{"formula": "CaTiO3 (perovskite, 8 f.u. cell, 2 La in place of Ca, 2 Sc in place of Ti)", "case": "one quasi-random cell, stress-free", "xc": "r2SCAN+rVV10", "remark": "not checked against measurements; the perovskite cell's tilts and polarity may come from its cation order", "energy relative to 0.75 perovskite CaTiO3 + 0.25 perovskite LaScO3 [meV per formula unit]": 70.5}